Computed values

Crystal; Space group; Case; Functional; Remark; Surface energy [J/m^2]
RbNiBr3; P63/mmc; (11-20) surface, 10.9 Å film; GGA-PBEsol; not the ground state; 0.15